Simulation summary

Q: What does r2SCAN+rVV10 give for an F atom (bonded to Hf; one of 4 alike) of intact adsorbed HfF4 on low-cristobalite SiO₂ (101) facet carrying trimethylsilyloxy groups at 2.4/nm² and OH at 2.4/nm² (coverage 0.61 × 10¹⁴ cm⁻²) (remark: one of several forms of this termination)?
A: The bond length F-Hf is 1.91 Å and the height above the adsorbate-free surface's top heavy atom is -0.8 Å.

Q: What does r2SCAN+rVV10 give for an F atom (bonded to Hf, and to Mo of the surface; one of 3 alike) of intact adsorbed HfF4 on Mo(110) (clean surface) (coverage 0.89 × 10¹⁴ cm⁻²)?
A: The bond length F-Hf is 2.04 Å, the bond length F-Mo (to the surface) is 2.19 Å and the height above the adsorbate-free surface's top heavy atom is 2.3 Å.

Task: estimate the r2SCAN+rVV10 result for a surface F atom (bonded to Hf of the adsorbate; 0.2 Å below the adsorbate-free surface's top heavy atom) beside reacted HfCl4 (split into Cl3FHf (with F from the slab, on F) and Cl (on Si)) on Si(100)-(2×1):F with F–Si–Si–F dimers (coverage 0.85 × 10¹⁴ cm⁻²) (remark: other products may be lower).
Answer: bond length F-Hf (to the adsorbate) 1.92 Å